- YLa6S8 [I4/mmm], neutral Y on the La site, vs. pure elements, 30 atoms/cell: BEEF-vdW (remark: doubtful: it includes the strain energy of another functional's geometry) defect formation enthalpy ΔHf 0.4 eV
- Ga4PdPt3Ba2 [C222], substitutional Ge impurity at the Ga site (site 3 of 3), substituted fraction x = 1/12: HSE energy of substitution 0.1 eV
- Ni5Pt6Mo [Cmmm], substitutional Fe impurity at the Pt site (next to 2 Mo, 6 Ni and 4 Pt), substituted fraction x = 1/18: GGA-PBEsol length of lattice vector a 3.785 Å, lattice parameter b 11.36 Å, unit cell dimension c 7.301 Å, average nearest-neighbor distance at the 12-coordinate dopant site 2.595 Å, relative change in volume per atom -0.701 %
- SnGa2Te(110) surface [I-42d], 8.7 Å thick: r²SCAN average nearest-neighbor distance ⟨dNN⟩ 2.659 Å, height difference between the highest and lowest nuclei in the film 7.552 Å, minimum atomic pair distance r_min 2.611 Å
- AlZnPS, (11-20) surface slab, ≈13-Å-thick layer with the outermost P substituted by N, indices in the ordered crystal's lattice basis: TASK electron affinity 2.5 eV
- SnNi2Sb [Pbcm]: HSE average DOS within approximately ±0.4 eV of the Fermi level 0.376 states/eV per atom
- Bi2Si3O9 [P6_3/m], substitutional Ag impurity at the Bi site, substituted fraction x = 1/4: r²SCAN M_tot per cell 2 μB, largest single-site spin moment (m_max) 0.680 μB
- Sc2YTe4(001) surface [C2/m], 12.8 Å thick: GGA-PBEsol E_surf 1.0 J/m2
- arsenopyrite-type rhodium diphosphide(100) surface, 10.6 Å thick: rSCAN (remark: doubtful: the gap is so narrow that the bands may be crossed or inverted) computed lowest direct bandgap 0.205 eV
- MgSr2H6 [P-3m1]: PBE0 strong-absorption edge at α = 10 × 10⁴ cm⁻¹ 5.219 eV, R(589 nm) 11.09 %, refractive index at 589 nm 1.999, optical extinction coefficient at a wavelength of 589 nm 0.000, refractive index at 193 nm 2.713, optical extinction coefficient at a wavelength of 193 nm 1.208
- GaCuPdLa(11-20) surface [R3m], 4.3 Å thick: AM05 average DOS within approximately ±0.2 eV of the Fermi level 0.925 states/eV per atom
- B-ditantalum pentoxide(001) surface [C2/c], 13.4 Å thick: SevenNet-l3i5+D3(BJ) (machine-learned potential) E_surf 1.7 J/m2
- CsVCl6 [F-43m], (110) surface, 10.6 Å film: BEEF-vdW E_vac − E_VBM 7.4 eV
- AlScN2 [P-4m2]: HSE06+BSE 589 nm refractive index with excitonic contributions included 2.468
- LiZrPtGa [F-43m], (110) surface, 11.1 Å film: GGA-PBEsol WF 3.3 eV
- Hg2CdZn3O6 [Cm]: r²SCAN (remark: doubtful) hole conductivity effective mass (directional harmonic mean) 1.238 m_0
- AgPdSc2(110) surface [P4/mmm], 9.4 Å thick: vdW-DF3-opt2 computed band-gap energy 0.0 eV
- gallium mononitride, (110) surface slab, ca. 8 Å thick, outermost gallium exchanged for indium: HSE average DOS within approximately ±0.2 eV of the Fermi level 0.052 states/eV per atom
- Ni4Co(100) surface [I4/m], 8.2 Å thick: HSE (remark: doubtful: it includes the strain energy of another functional's geometry) E_surf 2.0 J/m2
- GaIr2Ti [P4/mmm]: GGA-PBEsol average DOS within approximately ±0.4 eV of the Fermi level 0.529 states/eV per atom
- Cu4Au [I4/m]: GGA-PBEsol (remark: without LO-TO splitting) maximum zone-center phonon frequency (no LO-TO splitting) 216 1/cm
- Al2GaIn4N7 [Cm], substitutional Sn impurity at the In site (site 1 of 4), substituted fraction x = 1/8: HSE (remark: doubtful: it includes the strain energy of another functional's geometry) energy of substitution 1.1 eV
- scheelite-type scandium orthovanadate(001) surface, 10.5 Å thick: HSE electron affinity 4.8 eV
- sodium aluminum tetrafluoride [P2_1/m], substitutional Ga impurity at the Al site, substituted fraction x = 1/4: GGA-PBEsol length of lattice vector a 3.671 Å, lattice parameter b 5.320 Å, unit cell dimension c 7.763 Å, average nearest-neighbor distance at the 6-coordinate dopant site 1.914 Å, relative change in volume per atom 1.382 %